First-principles data

When AlN₂Sc (110) in P4/mmm, #123 (slab thickness = 4.3 Å) is calculated with PBE, the electron affinity is 2.50 eV.